Simulation summary

Compound  Case  Method  Q_Bader(Ba), mean [e]  Q_Bader(Hf), mean [e]  Q_Bader(Zr), mean [e]  Q_Bader(W), mean [e]  Q_Bader(O), mean [e]
orthorhombic antipolar Hf0.5Zr0.5O2 (space group No. 61, Pbca) containing barium on 3.12% and tungsten on 3.12% of its cation sites  fully relaxed, single Hf15Zr15BaWO64 SQS  r2SCAN+rVV10  1.54  2.73  2.69  3.13  -1.34